DFT results

| compound | space group | case | functional | remark | result | lab value |
|---|---|---|---|---|---|---|
| tetragonal tin zinc sulfide SnZnS$_2$ | P4/mmm | - | PBE | - | Fermi velocity averaged over the Fermi surface 6.881 10⁵ m/s | - |
| L11 NiCu | R-3m | -2.4% uniaxial strain parallel to [1-100] | rev-vdW-DF2 | - | Fermi velocity averaged over the Fermi surface 3.781 10⁵ m/s | - |
| tetragonal Ag-Cu-Sn compound Ag$_2$CuSn | I-4m2 | - | PBEsol | doubtful | Fermi velocity averaged over the Fermi surface 9.214 10⁵ m/s | - |
| trigonal tantalum niobium phosphide TaNbP$_2$ | P3m1 | - | PBEsol | - | Fermi velocity averaged over the Fermi surface 2.214 10⁵ m/s | - |
| monoclinic sulfur (S) | C2/m | - | PBE | - | Fermi velocity averaged over the Fermi surface 4.571 10⁵ m/s | - |
| SnGe | P63/mmc | - | r2SCAN | - | Fermi velocity averaged over the Fermi surface 9.859 10⁵ m/s; energy relative to the Cm phase 210.4 meV/atom | - |
| rhombohedral HfZrCSe | R3m | (0001) biaxial strain, ε = +2.4% | WC | doubtful | Fermi velocity averaged over the Fermi surface 4.976 10⁵ m/s | - |
| Sn2GeC | P-4m2 | - | PBEsol | - | Fermi velocity averaged over the Fermi surface 3.891 10⁵ m/s | - |
| hexagonal Ag-Ni-Al compound AgNiAl$_2$ | P-6m2 | - | r2SCAN | - | Fermi velocity averaged over the Fermi surface 7.317 10⁵ m/s | - |
| hexagonal manganese telluride (MnTe) | P6$_3$/mmc | - | PBEsol | - | Fermi velocity averaged over the Fermi surface 3.300 10⁵ m/s; largest single-site spin moment (m$_{max}$) 3.745 μB | ordered moment 5 μB (NiAs type, for Mn) |
| monoclinic lithium nickel oxide (LiNiO$_2$) | C2/m | (100) biaxial strain, ε = +1.5% | PBEsol | - | Fermi velocity averaged over the Fermi surface 1.469 10⁵ m/s; spin polarization P close to the Fermi level 98.48 %; largest single-site spin moment (m$_{max}$) 0.708 μB; strain energy 2.885 meV/atom | - |
| tetragonal PtPdGeSi | P4mm | - | PBE | - | Fermi velocity averaged over the Fermi surface 8.107 10⁵ m/s | - |
| hcp nickel | P6$_3$/mmc | - | PBE | doubtful | Fermi velocity averaged over the Fermi surface 1.921 10⁵ m/s | - |
| rhombohedral Ti-Mg compound TiMg | R-3m | - | r2SCAN+rVV10 | - | Fermi velocity averaged over the Fermi surface 2.742 10⁵ m/s | - |
| hexagonal hafnium zirconium nitride HfZrN$_2$ | P-6m2 | - | optB88-vdW | doubtful | Fermi velocity averaged over the Fermi surface 4.599 10⁵ m/s | - |
| B2 MgPd | - | +3% [001] uniaxial strain, lateral dimensions fixed | AM05 | doubtful | Fermi velocity averaged over the Fermi surface 6.564 10⁵ m/s; strain energy 3.423 meV/atom | - |